## Mg4Al4Si3 in Immm
r2SCAN, for the best-conducting or the mean polarisation results
E$_{pl}$ of the lowest plasmon mode (best-conducting or average polarization): 14.89 eV

## KLaO$_2$ in P4/nmm, no. 129
HSE results
formation energy per atom: -2.6 eV/atom

## Rb$_4$Ba$_5$W$_7$O$_{28}$ in P2, no. 3
r²SCAN results
static dielectric constant ε$_0$: 8

## Li$_2$BeSiTe$_4$ in I$\bar{4}$, no. 82, start: r²SCAN
G0W0 from r2SCAN results
minimum direct G0W0 band gap (r2SCAN starting point): 3.21 eV
G₀W₀/r²SCAN gap difference E$_g$(direct) − E$_g$(fundamental): 0.47 eV

## Ag$_3$InSe$_2$I$_2$ in P$\bar{4}$m2, no. 115
r2SCAN+rVV10 results
net magnetization: 0.0 μB/atom

## aluminogermanate sodalite Li$_4$Al$_3$Ge$_3$O$_{12}$I
r²SCAN results
formation energy per atom: -2.4 eV/atom

## sulvanite-type Cu3TaSe4 in P-43m, temperature: 300, bands: hse06, doping: 19
Boltzmann transport at a constant relaxation time (r2SCAN's bands fitted to HSE06's, with spin-orbit coupling) results
thermopower at 300 K for 10¹⁹ cm⁻³ hole doping within the constant scattering time approximation: 347 μV/K
conductivity effective mass m*$_c$ for 10¹⁹ cm⁻³ p-type doping at 300 K: 0.77 m_0
complexity factor at 300 K under 10¹⁹ cm⁻³ hole doping: 2.6
p-type PF_max (300 K, τ = 10 fs): 13.9 μW/(cm K²)
maximum p-type power factor along the best axis at 300 K (τ = 10 fs): 13.9 μW/(cm K²)
best-to-worst-axis S²σ ratio at 300 K, at the hole concentration that maximizes the best-axis S²σ: 1.0

## TiMo in Imma, no. 74
r²SCAN results
V/N: 16 Å^3/atom